Calculated properties

Nd₇Pt₃ (P6₃mc) / r2SCAN / average volume of neodymium atoms by Bader partitioning 26.8 Å3 / average volume of platinum atoms by Bader partitioning 34.1 Å3
MoRhW (I4mm) / r2SCAN / lightness in the CIE L*a*b* color space 84 / a* (CIELAB colour) 0.00 / CIE b* 0.00 / chroma in the CIE L*a*b* colour space 0.00
AgCa₆Mg₅ (Cmmm) / r2SCAN / ħω_p 4.63 eV / rms band velocity at the Fermi level 5.77 ×10⁵ m/s / λ × ρ0 14.3 ×10⁻¹⁶ Ω m² / minimum plasma energy ħω_p 4.32 eV / maximum Drude plasma frequency 5.18 eV / ρ0λ along the best axis 12.0 ×10⁻¹⁶ Ω m²
CoIn₆Sn₂ (P6̄2m) / r2SCAN / D(EF) with spin-orbit interaction 0.40 per eV per atom